Calculated properties

formula, system, functional, remark, result
amorphous HfO2 with 6.7 F per nm², "F atom (bonded to W, and to Hf of the surface; one of 3 alike) of intact adsorbed WF6, coverage 0.84 per nm²", r2SCAN ΔSCF on r2SCAN+rVV10 geometries, "not checked against measurements; one small patch, and a learned potential made the glass; the surface is metastable, as it has a lower form; a bond of the surface opens", "ΔBE(F 1s) vs. F bonded to W in WF6(g) -2.49 eV; initial-state term of ΔEB(F 1s) relative to F attached to W in WF6 gas -1.24 eV; F 1s BE shift due to final-state effects, referenced to F bound to W in WF6 vapor -1.25 eV"
bare (100)-oriented silicon surface with asymmetric dimers in a primitive (2×2) pattern, "F atom (bonded to Ta; F-Ta 1.83 Å) of intact adsorbed TaF5, areal coverage of 0.85 per square nanometer", r2SCAN ΔSCF on r2SCAN+rVV10 geometries, "not checked against measurements; partly dissociated, with a bond stretched by over 18%; less sure, as electrons probably drifted into a level that the hole pulls down", F 1s BE shift from the 5-atom average of F bonded to Ta in gas-phase TaF5 -1.60 eV; ΔEFS(F 1s) relative to the mean over 5 F atoms bonded to Ta in gaseous TaF5 -2.04 eV